Computed values

Al3B3N3SbP2 (P31m), +0.75% biaxial strain in the (0001) plane by DFT (r2SCAN) → median optical transition energy 5.818 eV, energy relative to the unstrained structure 1.676 meV atom⁻¹, mean in-plane stress σ_∥ (positive = tensile) 3.005 GPa
Ba5Bi2OSe (P4/mmm) by MS-B86bl → median optical transition energy 3.311 eV
WTeO6 (No. 148) by hybrid DFT (HSE06) → median optical transition energy 6.873 eV
Y2SiCrO8 (I-4) by mTASK → median optical transition energy 5.825 eV
Sr2HfTiO6 (No. 123), at 2.5 GPa by DFT (PBEsol) → median optical transition energy 7.174 eV
Ag3PO4 (P-43n), +1.5% biaxial strain in the (001) plane by DFT (r2SCAN) → median optical transition energy 8.199 eV, energy relative to the unstrained structure 1.626 meV atom⁻¹, mean in-plane stress σ_∥ (positive = tensile) 1.435 GPa
antifluorite magnesium germanide, +2% uniaxial strain along [001], other dimensions held by DFT (PBEsol) → median optical transition energy 2.657 eV, energy relative to the unstrained structure 2.838 meV atom⁻¹, uniaxial normal stress (compression negative) 2.175 GPa
silver tetracyanoborate (AgBC4N4) (No. 215), +0.8% biaxial strain in the (001) plane by GAM → median optical transition energy 7.745 eV, energy relative to the unstrained structure -0.024 meV atom⁻¹, mean in-plane stress σ_∥ (positive = tensile) 0.055 GPa